With HSE06, we obtain for Tl2Cd2TeO6 (C2/m) a calculated least direct gap of 2.69 eV, a calculated band gap with spin-orbit coupling of 2.17 eV, a density of 7.73 g/cm³ and an energy above competing phases of 37 meV/atom.

With Meep, on r2SCAN+U with the gap of HSE06, we obtain for Y₃VO₆ (R3̄) a wire-grid extinction ratio at 365 nm of 0.2 dB and a wire-grid transmittance at 365 nm of 95 %.